DFT results

Within r2SCAN ΔSCF on r2SCAN+rVV10 geometries, a Cl atom (bonded to Ta) of intact adsorbed TaCl5 on bare Rh(111) (coverage 1.01 per nm²) (remark: not checked against measurements; a charge-transfer final state, so the main line may lie higher) is found to have a core-level Cl 2p3/2 binding-energy shift (relative to Cl bonded to Ta in gaseous TaCl5, a mean over 5 such atoms, after adding the adsorbate-free surface's work function) of -3.09 eV and a final-state (screening) part of the Cl 2p3/2 shift (relative to Cl bonded to Ta in gaseous TaCl5, a mean over 5 such atoms, after adding the adsorbate-free surface's work function) of -1.94 eV.
A Cl atom (bonded to 3 Co of the surface; one of 3 alike) of reacted PCl3 (split into P (on Co) and 3 × Cl (on Co)) on clean Co(0001) surface (1.19 nm⁻² coverage) was studied in r2SCAN ΔSCF on r2SCAN+rVV10 geometries (remark: not checked against measurements; other products may be lower), where its core-level Cl 2p3/2 binding-energy shift (relative to Cl bonded to P in gaseous PCl3, after adding the adsorbate-free surface's work function) equals -2.80 eV, its initial-state part of the Cl 2p3/2 shift (relative to Cl bonded to P in gaseous PCl3, after adding the adsorbate-free surface's work function) equals 0.11 eV and its final-state (screening) part of the Cl 2p3/2 shift (relative to Cl bonded to P in gaseous PCl3, after adding the adsorbate-free surface's work function) equals -2.91 eV.
Within PBEsol ΔSCF on r2SCAN+rVV10 geometries, a Cl atom (bonded to Hf of the surface; accepting an H bond from O; Cl-surface Hf 2.60 Å) of reacted Si2Cl6 (split into Cl4Si2 (on O) and 2 × Cl (on Hf)) on hydroxylated m-HfO2(-111) with 2.3 terminal OH, 2.3 bridging OH and 2.3 H2O per nm² (0.76 nm⁻² coverage) (remark: not checked against measurements; other products may be lower) is found to have a core-level Cl 2p3/2 binding-energy shift (relative to Cl bonded to Si in gaseous Si2Cl6) of -3.20 eV.
Within PBEsol ΔSCF on r2SCAN+rVV10 geometries, a Cl atom (bonded to Si, and to Ir of the surface) of intact adsorbed SiH3Cl on Ir(111), with a quarter layer of O in fcc hollows (2×2) (coverage 0.98 per nm²) (remark: not checked against measurements; at best metastable, as a reacted form is lower) is found to have a core-level Cl 2p3/2 binding-energy shift (relative to Cl bonded to Si in gaseous SiH3Cl, after adding the adsorbate-free surface's work function) of -0.94 eV.
Within r2SCAN ΔSCF on r2SCAN+rVV10 geometries, a Cl atom (in Cl2Ti; bonded to Ti, and to W of the surface; one of 2 alike) of the adsorbed product of the step TiCl3* → TiCl2* + Cl* (earlier: TiCl4 dissociates at its bond to Cl) on bare W(110) (coverage 0.88 per nm²) (remark: not checked against measurements; the product may have lower forms) is found to have a core-level Cl 2p3/2 binding-energy shift (relative to Cl bonded to Ti in gaseous TiCl4, after adding the adsorbate-free surface's work function) of -2.21 eV, an initial-state part of the Cl 2p3/2 shift (relative to Cl bonded to Ti in gaseous TiCl4, after adding the adsorbate-free surface's work function) of 0.12 eV and a final-state (screening) part of the Cl 2p3/2 shift (relative to Cl bonded to Ti in gaseous TiCl4, after adding the adsorbate-free surface's work function) of -2.33 eV.
Within PBEsol ΔSCF on r2SCAN+rVV10 geometries, a Cl atom (bonded to Si of the surface) of reacted SiCl4 (split into Cl3Si (on Si) and Cl (on Si)) on bare 2×2 adatom–rest-atom reconstructed (111) face of Si (0.65 nm⁻² coverage) (remark: not checked against measurements; the real surface's full reconstruction is left out; other products may be lower) is found to have a core-level Cl 2p3/2 binding-energy shift (relative to Cl bonded to Si in gaseous SiCl4) of -3.01 eV.
A Cl atom (in Cl5Si2; bonded to Si; one of 5 alike) of the adsorbed product of the step Si-H* + Si2Cl6 → Si-Si(SiCl3)Cl2* + HCl (SiCl3 = trichlorosilyl) on H/Si0.5Ge0.5(100)-(2×1) with two H per dimer, one on each atom (0.82 nm⁻² coverage) was studied in HSE06 ΔSCF on r2SCAN+rVV10 geometries (remark: not checked against measurements; one random arrangement of the alloy; the product may have lower forms), where its core-level Cl 2p3/2 binding-energy shift (relative to Cl bonded to Si in gaseous Si2Cl6) equals -1.56 eV.
Within r2SCAN ΔSCF on r2SCAN+rVV10 geometries, a Cl atom (in Cl4Si2; bonded to Si, and to Ga of the surface; one of 2 alike) of reacted Si2Cl6 (split into Cl4Si2 (on Ga and N) and 2 × Cl (on Ga)) on bare GaN(10-10) (coverage 1.01 per nm²) (remark: not checked against measurements; other products may be lower) is found to have a core-level Cl 2p3/2 binding-energy shift (relative to Cl bonded to Si in gaseous Si2Cl6) of -1.16 eV, an initial-state part of the Cl 2p3/2 shift (relative to Cl bonded to Si in gaseous Si2Cl6) of 0.50 eV and a final-state (screening) part of the Cl 2p3/2 shift (relative to Cl bonded to Si in gaseous Si2Cl6) of -1.66 eV.
Within PBEsol ΔSCF on r2SCAN+rVV10 geometries, a Cl atom (in Cl4Mo; bonded to Mo, and to 2 Ni of the surface; one of 2 alike) of the adsorbed product of the step MoCl5 → MoCl4* + Cl* on clean Ni(111) surface (1.20 nm⁻² coverage) (remark: not checked against measurements; the product may have lower forms) is found to have a core-level Cl 2p3/2 binding-energy shift (relative to Cl bonded to H in gaseous HCl, after adding the adsorbate-free surface's work function) of -3.47 eV.
A Cl atom (in Cl2HSi; bonded to Si; one of 2 alike) of reacted SiHCl3 (split into Cl2HSi (on P) and Cl (on In)) on clean InP(110) surface (0.68 nm⁻² coverage) was studied in PBEsol ΔSCF on r2SCAN+rVV10 geometries (remark: not checked against measurements; other products may be lower), where its core-level Cl 2p3/2 binding-energy shift (relative to Cl bonded to Si in gaseous SiHCl3) equals -1.65 eV.
A Cl atom (in Cl3W; bonded to W) of reacted WCl6 (split into Cl3W (on Si and Ti) and 3 × Cl (on Ti)) on clean C54 TiSi2(001) surface (0.64 nm⁻² coverage) was studied in PBEsol ΔSCF on r2SCAN+rVV10 geometries (remark: not checked against measurements; the thin slab distorts; the surface is metastable, as it has a lower form; other products may be lower; a charge-transfer final state, so the main line may lie higher), where its core-level Cl 2p3/2 binding-energy shift (relative to Cl bonded to W in gaseous WCl6, after adding the adsorbate-free surface's work function) equals -3.97 eV.
Within PBEsol ΔSCF on r2SCAN+rVV10 geometries, a Cl atom (in Cl4Ta; bonded to Ta; one of 2 alike) of the adsorbed product of the step TaCl5 → TaCl4* + Cl* on clean Al(111) surface (0.91 nm⁻² coverage) (remark: not checked against measurements; the product may have lower forms) is found to have a core-level Cl 2p3/2 binding-energy shift (relative to Cl bonded to Ta in gaseous TaCl5, a mean over 5 such atoms, after adding the adsorbate-free surface's work function) of -3.34 eV.
A Cl atom (bonded to 4 Cu of the surface) of the adsorbed product of the step SiH2Cl2 → SiH2Cl* + Cl* on clean Cu(100) surface (0.99 nm⁻² coverage) was studied in PBEsol ΔSCF on r2SCAN+rVV10 geometries (remark: not checked against measurements; the product may have lower forms), where its core-level Cl 2p3/2 binding-energy shift (relative to Cl bonded to Si in gaseous SiH2Cl2, after adding the adsorbate-free surface's work function) equals -3.02 eV.
A Cl atom (in Cl2H2O2W; bonded to W) of the adsorbed product of the step O-WCl3(OH)* + H2O → O-WCl2(OH)2* + HCl (earlier: WCl5 binds at O-H and loses Cl as HCl, then H2O replaces the grafted group's Cl with OH, releasing HCl) on α-cristobalite SiO2(101) with 4.9 single silanols per nm² (coverage 0.61 per nm²) was studied in PBEsol ΔSCF on r2SCAN+rVV10 geometries (remark: not checked against measurements; the product may have lower forms), where its core-level Cl 2p3/2 binding-energy shift (relative to Cl bonded to H in gaseous HCl) equals -2.56 eV.
A Cl atom (in Cl3Si; bonded to Si, and to Pd of the surface) of reacted SiHCl3 (split into Cl3Si (on Pd) and H (on Pd)) on clean Pd(111) surface (0.95 nm⁻² coverage) was studied in r2SCAN ΔSCF on r2SCAN+rVV10 geometries (remark: not checked against measurements; other products may be lower), where its core-level Cl 2p3/2 binding-energy shift (relative to Cl bonded to Si in gaseous SiHCl3, after adding the adsorbate-free surface's work function) equals -3.13 eV, its initial-state part of the Cl 2p3/2 shift (relative to Cl bonded to Si in gaseous SiHCl3, after adding the adsorbate-free surface's work function) equals 0.11 eV and its final-state (screening) part of the Cl 2p3/2 shift (relative to Cl bonded to Si in gaseous SiHCl3, after adding the adsorbate-free surface's work function) equals -3.24 eV.
A Cl atom (bonded to H, and to Ti of the surface; donating an H bond to O) of intact adsorbed HCl on pristine (101) facet of anatase TiO2 (0.86 nm⁻² coverage) was studied in r2SCAN ΔSCF on r2SCAN+rVV10 geometries (remark: not checked against measurements), where its core-level Cl 2p3/2 binding-energy shift (relative to Cl bonded to H in gaseous HCl) equals -1.77 eV, its initial-state part of the Cl 2p3/2 shift (relative to Cl bonded to H in gaseous HCl) equals 0.37 eV and its final-state (screening) part of the Cl 2p3/2 shift (relative to Cl bonded to H in gaseous HCl) equals -2.14 eV.